{"formula": "AlIn4GaSe6", "sg": "Cm", "xc": "HSE06+D3", "mean nearest-neighbour (NN) distance of indium for a coordination number of 4 [Å]": 2.666, "mean nearest-neighbour (NN) distance of aluminum for a coordination number of 4 [Å]": 2.467}
{"formula": "AlIn3Ga4P6Sb2", "sg": "Pm", "xc": "r²SCAN", "mean nearest-neighbour (NN) distance of indium for a coordination number of 4 [Å]": 2.545, "mean nearest-neighbour (NN) distance of aluminum for a coordination number of 4 [Å]": 2.409}
{"formula": "In4GaScN6", "sg": "Pmm2", "xc": "HSE", "mean nearest-neighbour (NN) distance of indium for a coordination number of 4 [Å]": 2.157}
{"formula": "ordered Sc0.25In0.25Ga0.25Al0.25N", "sg": "Pm", "xc": "GGA-PBEsol", "mean nearest-neighbour (NN) distance of indium for a coordination number of 4 [Å]": 2.117, "mean nearest-neighbour (NN) distance of gallium for a coordination number of 4 [Å]": 1.994}
{"formula": "ScGaIn2N4", "sg": "Pm", "xc": "r²SCAN", "mean nearest-neighbour (NN) distance of indium for a coordination number of 4 [Å]": 2.161}